Calculated properties

The (110) surface plane of chalcopyrite copper gallium sulfide (space group I-42d) (slab thickness = 5.6 Å) was studied in GLLB-SC, where its calculated smallest valence-to-conduction band gap at the same k-point equals 2.679 eV. In the lab, bulk CuGaS2 (chalcopyrite, I-42d) shows a band gap of 2.4 eV (direct).